Calculated properties

vdW-DF3-opt2 run on TiNbTe4 in P2/m, #10 finished: formation energy per atom = -0.56 eV per atom
r2SCAN+rVV10 run on LiGeSbTe3 in Imm2 finished: net magnetic moment μ = 0.00 μB per atom
r2SCAN+rVV10 run on Ho10AsTe11 in P-1, no spin finished: volume per atom = 29.9 Å³ per atom
r2SCAN meta-GGA run on LiIr3 in Imm2, #44 finished: formation energy per atom = -0.20 eV per atom
r2SCAN meta-GGA run on Sr2Zn2In(010) surface in C2/c, #15 finished: specific surface energy = 0.70 J m-2
TASK run on tetragonal BaWO4 finished: TASK-calculated energy separation between the lowest direct gap and the fundamental gap = 0.02 eV
r2SCAN meta-GGA run on Ag2GaAlTe4(110) surface in I-4, #82 (remark: on (110), nearest to Te) finished: r2SCAN activation energy for H2 dissociation from the gas phase = 1.05 eV, r2SCAN saddle-point energy for H2 dissociation = 1.05 eV
r2SCAN+U run on K2Ni3F8 in C2/m finished: crystal elongation from the Wulff construction = 1.21, particle flatness (Wulff model) = 1.32, percentage of total facet area from the dominant form in the equilibrium morphology = 29 %, average surface energy γ_avg of the Wulff particle = 0.44 J m-2, energy of formation of a 5 nm nanocrystal = -2.477 eV per atom, equilibrium crystal shape (ECS) sphericity Ψ = 0.903
r2SCAN meta-GGA run on ullmannite-type BiIrSe finished: G-modulus = 76 GPa, E = 191 GPa
r2SCAN meta-GGA run on Ba2VO4 in P21/c finished: formation energy per atom = -2.99 eV per atom
r2SCAN meta-GGA run on Sc2Rh3In in P-3m1, #164 finished: square root of the Fermi-surface average of v_F² = 3.96 10⁵ m/s, plasma frequency along the a axis = 2.17 eV, plasma frequency ωp along b = 2.17 eV, c-axis plasma energy ħω_p = 2.07 eV
r2SCAN meta-GGA run on La2Pt3Sn5 in Cmc21 finished: bulk modulus B0 = 98 GPa